Computed values

compound; case; theory; remark; Φn(P away from electrode) − Φn(P toward electrode) [eV]
wurtzite Al0.67Sc0.33N(0001) capacitor with Hf(0001) electrodes under short-circuit boundary conditions; 8 cation planes across the film, ordered cation sublattice with zigzag chains of the minority species, film's in-plane lattice imposed on hcp Hf, no domain walls; RPBE on r²SCAN+rVV10 geometries; "the same calculation in r2SCAN+rVV10 missed its lab check; an interface reacted; a band edge is near the Fermi level in r2SCAN+rVV10, so carriers may spill into the film; includes any change in the interface's bonding"; -0.70